DFT results

According to r²SCAN ΔSCF on r²SCAN+rVV10 geometries, an F atom (in CHF; bonded to C) of reacted CHF3 (split into CHF (on N) and 2 × F (on Si)) on pristine β-Si3N4(0001) (θ = 0.67 nm⁻²) (remark: its lab check passed, but had no case like this; the surface is metastable, as it has a lower form; other products may be lower; less sure, as electrons probably drifted into a level that the hole pulls down) has a F 1s core-level binding energy (CLBE, from the surface's pre-adsorption vacuum level, aligned to one measured peak) of 693.84 eV.

At the PBEsol ΔSCF on r²SCAN+rVV10 geometries level, an F atom (bonded to S; F-S 1.57 Å; one of 2 alike) of intact adsorbed SF4 on clean Cu(111) surface (θ = 1.14 nm⁻²) (remark: its lab check passed, but had no case like this) shows a F 1s binding energy (referenced to the Fermi level, calibrated to one measured line) of 686.44 eV.

At the PBEsol ΔSCF on r²SCAN+rVV10 geometries level, an F atom (bonded to C, and to Ir of the surface) of intact adsorbed CF3 on Ir(111)-(2×2) with 0.25 ML of O in fcc sites (θ = 0.98 nm⁻²) (remark: its lab check passed, but had no case like this; a bond of the surface opens) shows a F 1s binding energy (referenced to the Fermi level, calibrated to one measured line) of 685.35 eV.

At the HSE06 ΔSCF on r²SCAN+rVV10 geometries level, an F atom (bonded to Cl) of intact adsorbed ClF3 on bare (101) surface of anatase TiO2 (θ = 0.86 nm⁻²) (remark: its lab check passed, but had no case like this; at best metastable, as a reacted form is lower; less sure, as electrons probably drifted into a level that the hole pulls down) shows a F 1s core-level binding energy (CLBE, from the surface's pre-adsorption vacuum level, aligned to one measured peak) of 690.83 eV.

At the r²SCAN ΔSCF on r²SCAN+rVV10 geometries level, an F atom (bonded to C; F-C 1.34 Å; one of 2 alike) of intact adsorbed hexafluorobutadiene on clean Al(111) surface (θ = 0.91 nm⁻²) (remark: its lab check passed, but had no case like this; at best metastable, as a reacted form is lower) shows a F 1s binding energy (referenced to the Fermi level, calibrated to one measured line) of 686.85 eV.

According to r²SCAN ΔSCF on r²SCAN+rVV10 geometries, an F atom (in F4Mo; bonded to Mo) of the adsorbed product of the step O-H* + O-MoF5* → (O)2MoF4* + HF (earlier: MoF6 binds at O-H and loses F as HF) on amorphous InGaZnO4 with 6.9 OH groups/nm² (θ = 0.86 nm⁻²) (remark: its lab check passed, but had no case like this; one small patch, and a learned potential made the glass; the surface is metastable, as it has a lower form; the product may have lower forms) has a F 1s core-level binding energy (CLBE, from the surface's pre-adsorption vacuum level, aligned to one measured peak) of 690.47 eV.

According to RPBE ΔSCF on r²SCAN+rVV10 geometries, an F atom (in F5W; bonded to W, and to Ru of the surface; one of 2 alike) of the adsorbed product of the step WF6 → WF5* + F* on Ru(0001)-(2×2) with 0.25 ML of O in hcp sites (θ = 0.99 nm⁻²) (remark: its lab check passed, but had no case like this; the product may have lower forms) has a F 1s binding energy (referenced to the Fermi level, calibrated to one measured line) of 684.60 eV.

According to r²SCAN ΔSCF on r²SCAN+rVV10 geometries, an F atom (bonded to C; F-C 1.30 Å; one of 2 alike) of intact adsorbed hexafluorobutadiene on bare monoclinic HfO2(001) (coverage 0.95 per nm²) (remark: its lab check passed, but had no case like this; the surface is metastable, as it has a lower form; at best metastable, as a reacted form is lower; a bond of the surface opens) has a F 1s core-level binding energy (CLBE, from the surface's pre-adsorption vacuum level, aligned to one measured peak) of 694.05 eV.

According to HSE06 ΔSCF, an added F atom (bonded to 3 Al at 1.92 to 2.08 Å; 1.3 Å into the amorphous Al2O3 from the interface) at W on Ga's site with added F (charge +2; at the interface) in a stack of amorphous Al2O3 on amorphous InGaZnO4 (remark: atoms' shifts narrowly missed their lab check; one small model of the interface; includes a wider rearrangement of the stack; atoms move off their sites) has a core-level F 1s binding energy (on a scale that puts the mean O 1s line of the amorphous Al2O3 at 531 eV, calibrated to one measured line of each element) of 686.66 eV.

At the RPBE ΔSCF on r²SCAN+rVV10 geometries level, an F atom (in F4Ta; bonded to Ta, and to Ti of the surface; one of 2 alike) of reacted TaF5 (split into F4Ta (on Si and Ti) and F (on Ti)) on clean C54 TiSi2(001) surface (θ = 0.64 nm⁻²) (remark: its lab check passed, but had no case like this; the thin slab distorts; the surface is metastable, as it has a lower form; other products may be lower) shows a F 1s binding energy (referenced to the Fermi level, calibrated to one measured line) of 685.14 eV.

At the r²SCAN ΔSCF on HSE06 geometries level, an added F atom (bonded to 1 Al at 1.79 Å and 1 Ga at 1.92 Å with an angle of 164°; 0.6 Å into the Al0.25Ga0.75N from the interface at the Ga face (0001) of Al0.25Ga0.75N) at an N vacancy with added F (charge 0; 0.6 Å into the Al0.25Ga0.75N from the interface at the Ga face (0001) of Al0.25Ga0.75N) in a stack of Al2O3 on Al0.25Ga0.75N(0001) (remark: atoms' shifts narrowly missed their lab check; one small model of the interface; the glass has partly ordered) shows a fluorine 1s core-electron binding energy (ref. Al0.25Ga0.75N VBM, single-line experimental calibration) of 684.56 eV.

At the r²SCAN ΔSCF on r²SCAN+rVV10 geometries level, an F atom (bonded to Si of the surface) of reacted hexafluorobutadiene (split into C4F5 (on Si) and F (on Si)) on F–Si(100)(2×1) with one Si–F bond per dimer atom (θ = 0.85 nm⁻²) (remark: its lab check passed, but had no case like this; other products may be lower) shows a F 1s core-level binding energy (CLBE, from the surface's pre-adsorption vacuum level, aligned to one measured peak) of 692.32 eV.